First-principles data

formula  symmetry  case  method  remark  result  experiment
tetrataenite (NiFe)  -  -  WC  -  DOS near E$_{F}$ (about ±0.2 eV) 0.631 states/eV per atom; average electron speed at the Fermi level 4.495 10⁵ m/s; spin polarization near the Fermi level -24.55 %; largest local spin magnetic moment μ$_{spin}$ 2.518 μB  Fe0.5Ni0.5 (alloy, Fm-3m): ordered moment = 2.6 μB (for Fe, neutron diffraction and magnetometry)
ZrSnSi2O8  P1  -  PBE  -  calculated band gap 3.32 eV  -
ReSTe  F-43m  (001) surface, 10.2 Å film  BLYP  doubtful: it includes the strain energy of another functional's geometry  specific surface energy 0.28 J/m²  -
orthorhombic Fe$_{2}$PtPd  Pmmm, #47  -  EAM (force field)  -  atomic volume 13.0 Å^3/atom  -